{"formula": "TiNbSbO6", "sg": "P-1", "xc": "r2SCAN", "self-trapped electron level depth [eV]": 0.72, "self-trapping energy of the electron polaron [eV]": 0.28, "energy level below the CBM of an electron self-trapped on Ti [eV]": 0.72}
{"formula": "triclinic PdIn₇Se₂₀(110) surface", "sg": "P1, No. 1", "xc": "r2SCAN+rVV10", "specific surface energy [J/m^2]": 0.2}
{"formula": "Y4Bi8Ta3PO28", "sg": "P2/m", "xc": "r2SCANh", "calculated E_g [eV]": 3.0}
{"formula": "trigonal In₂₄SnSi₂₃O₇₂", "sg": "P312, No. 149", "xc": "r2SCAN", "calculated E_g [eV]": 3.5}
{"formula": "orthorhombic ZrGa", "sg": "Cmcm, No. 63", "xc": "r2SCAN", "modulus of elasticity in shear [GPa]": 79, "Young's modulus (Y) [GPa]": 194}
{"formula": "orthorhombic Ca₂Pd₂Pb", "sg": "Fdd2, No. 43", "case": "non-spin-polarized", "xc": "r2SCAN", "D_calc [g/cm^3]": 7.02, "E_coh per atom [eV atom⁻¹]": 3.74, "density of states at the Fermi energy [per eV per atom]": 0.18}
{"formula": "rhombohedral Lu₂Co₃Al(01-12) surface", "sg": "R-3m, No. 166", "xc": "r2SCAN", "electron work function [eV]": 3.6}
{"formula": "orthorhombic Mo₂RhB₂(110) surface", "sg": "Pnnm, No. 58", "xc": "the study of adsorption in BEEF-vdW (on RPBE's structures)", "BEEF-vdW ensemble standard deviation of the CO adsorption energy [eV]": 0.13}
{"formula": "orthorhombic GdGaO₃(120) surface", "sg": "Pnma, No. 62", "xc": "r2SCAN", "specific surface energy [J/m^2]": 1.5}
{"formula": "trigonal BiSb₂Te₃", "sg": "P-3m1, No. 164", "xc": "HSE06", "total magnetic moment per atom [Bohr magnetons per atom]": 0.0}
{"formula": "tetragonal Mg₈Tl(100) surface", "sg": "I4/mmm, No. 139", "xc": "r2SCAN", "specific surface energy [J/m^2]": 0.7}
{"formula": "monoclinic Mg₄Mo₂O₉", "sg": "C2/c, No. 15", "xc": "HSE06", "remark": "without spin-orbit coupling", "minimum vertical separation between the two lowest conduction bands near the CBM (HSE06, up to 5 eV) [eV]": 0.00}
{"formula": "trigonal ordered Hf₀.₅Zr₁.₅N", "sg": "P-3m1, No. 164", "case": "isolated Ca solute atom", "xc": "r2SCAN", "enthalpy of solution of Ca [eV]": 1.50, "heat of solution of calcium at its solubility limit [eV]": 1.50, "volume change per Ca solute atom [Å^3]": 6.2}
{"formula": "ZnV3O7", "sg": "Pnma", "xc": "r2SCAN+U", "D_calc [g/cm^3]": 4.09, "formation energy with respect to competing phases [meV per atom]": 40}
{"formula": "monoclinic ordered BeSiAs₀.₅P₁.₅", "sg": "C2, No. 5", "xc": "r2SCAN", "enthalpy of formation [eV atom⁻¹]": -0.4}
{"formula": "Co2SiO4", "sg": "Imma", "case": "(100) surface", "xc": "r2SCAN", "specific surface energy [J/m^2]": 1.3}